At the transition-state theory on r²SCAN+rVV10 level, the reaction Si-O + NH3 → Si-NH2 + H-O of one molecule with one Si-O bond in glassy HfSiO4 (at one 1.6 Å bond picked for a low transition state, with the attacked Si bonded to 4 O, and the leaving O to 2 Si at an angle of 130° to the bond) (remark: not checked against measurements; a learned potential made the glass; other bonds change too; may be several orders of magnitude too high; the search is unsure in glasses with a metal; the attacked bond doesn't fully break; no tunnelling or back reaction) shows a log₁₀ k_eff (effective rate per bond in s⁻¹, equilibrium with 1 bar gas, 25 °C) of -10.4.